Formula	Case	Theory	Wiberg bond order between the central Al and the leaving P	IAO-derived charge of the aluminum center [e]	Leaving-phosphorus IAO charge [e]	Wiberg bond order (WBO) of the new aluminum–fluorine bond
second reaction intermediate (IM2) in the aqueous-phase Al–P scission of the AlP model cluster AlCl₂(H₂O)-PH₂ by HF	3 further explicit waters, etchant at 1 mol/L, a path on which the metal first binds the new group; at this point: with the bond whole and a new group other than water on the metal	ωB97M-V/SMD//B3LYP-D4	0.43	1.13	0.22	0.46